Calculated properties

| formula | space group | system | method | remark | formation energy [eV per atom] |
|---|---|---|---|---|---|
| rhombohedral Al<sub>4</sub>Cd<sub>2</sub>OS<sub>7</sub> | R3m, #160 | - | MACE-MPA-0 (machine-learned potential) | - | -1.07 |
| monoclinic Sb<sub>4</sub>Se<sub>3</sub>Te<sub>3</sub> | C2/m, #12 | - | rSCAN | doubtful: it includes the strain energy of another functional's geometry | -0.17 |
| cubic intermetallic PtHgSn | F-43m, #216 | - | DFT-PBEsol | - | -0.27 |
| monoclinic GaIn<sub>3</sub>Se<sub>3</sub>Te | Cm, #8 | - | PBE+D3 | doubtful: it includes the strain energy of another functional's geometry | -0.49 |
| SnBiSbTe4 | R3m | - | r2SCAN+rVV10 | doubtful: it includes the strain energy of another functional's geometry | -0.22 |
| Ba4Ge2Se4Te3S | Pm | - | DFT-r2SCAN | - | -1.49 |
| MoReS<sub>2</sub>Se<sub>2</sub> | - | sheet | DFT (LDA) | doubtful: it includes the strain energy of another functional's geometry | -0.58 |
| monoclinic SSe<sub>3</sub>SnV | Cm, #8 | sheet, 1 monolayer | PET-OMat-S (machine-learned potential) | doubtful: it includes the strain energy of another functional's geometry | -0.46 |
| monoclinic LiAg<sub>2</sub>Cu<sub>2</sub>Cl<sub>5</sub> (lithium silver copper chloride) | Cm, #8 | - | DFT-PBEsol | - | -0.68 |
| monoclinic PbSi<sub>3</sub>Sn<sub>4</sub> | Cm, #8 | - | DFT-PBEsol | - | 0.20 |
| hexagonal intermetallic LiAg<sub>3</sub> | P6<sub>3</sub>/mmc, #194 | - | DFT-r2SCAN | - | -0.11 |
| tetragonal intermetallic MgTiCu<sub>2</sub> | P4/mmm, #123 | - | PW91 | doubtful: it includes the strain energy of another functional's geometry | -0.08 |